Calculated properties

bare W(110) surface, B atom (in BH2; bonded to 2 H, and to 4 W of the surface) of the adsorbed product of the step BH3 → BH2* + H*, coverage 0.88 × 10¹⁴ cm⁻²; RPBE ΔSCF on r²SCAN+rVV10 geometries (remark: its lab check passed, but had no case like this; the product may have lower forms); BE(B 1s) relative to the Fermi edge with single-line experimental calibration: 188.63 eV
pristine am-Al₂O₃ surface, B atom (bonded to 3 Cl, and to O of the surface) of intact adsorbed BCl3, coverage 0.90 × 10¹⁴ cm⁻²; r²SCAN ΔSCF on r²SCAN+rVV10 geometries (remark: its lab check passed, but had no case like this; one small patch, and a learned potential made the glass; at best metastable, as a reacted form is lower; a bond of the surface opens); B 1s core-level binding energy (CLBE, from the surface's pre-adsorption vacuum level, aligned to one measured peak): 199.18 eV
β-Si₃N₄ (0001) surface without adsorbates, B atom (bonded to 4 H and B; 1.8 Å above the adsorbate-free surface's top heavy atom) of intact adsorbed B2H6, coverage 0.67 × 10¹⁴ cm⁻²; r²SCAN ΔSCF on r²SCAN+rVV10 geometries (remark: its lab check passed, but had no case like this; the surface is metastable, as it has a lower form; at best metastable, as a reacted form is lower); B 1s core-level binding energy (CLBE, from the surface's pre-adsorption vacuum level, aligned to one measured peak): 196.89 eV